First-principles data

crystal  space group  system  theory  remark  result
hexagonal tungsten carbide (WC)  P6̄m2, hexagonal  WC-type, uniaxial tension along [21̄1̄0], other stress components relaxed  r2SCAN  -  transverse strain (perpendicular to the load and to [0001], at 15% tensile strain) -4.5 %; transverse strain (perpendicular to the load and to [0001], at 17.5% tensile strain) -5.4 %; transverse strain (perpendicular to the load and to [0001], at 20% tensile strain) -6.2 %; transverse strain (perpendicular to the load and to [0001], at 22.5% tensile strain) -7.2 %; transverse strain (perpendicular to the load and to [0001], at 25% tensile strain) -8.5 %; transverse strain (perpendicular to the load and to [0001], at 27.5% tensile strain) -9.7 %
low-k organosilicate glass (SiCOH) with a 1:1 CH3:Si ratio (Si₂₂C₂₂O₃₃H₆₆ supercell)  -  reaction Si-O + H2 → Si-H + H-O of one molecule with one Si-O bond, in the pre-reaction complex at one 1.64 Å bond selected for its low-energy transition state, attacked Si coordinated to 2 O and 2 C, leaving O to 2 Si at 137° to that bond  r2SCAN+rVV10  the glass is a bond-switching model  distance from the attacked Si to the leaving O 1.64 Å; distance from the attacked Si to the molecule's attacking H 4.12 Å; distance from the molecule's attacking H to the transferred H 0.74 Å; distance from the leaving O to the transferred H 2.81 Å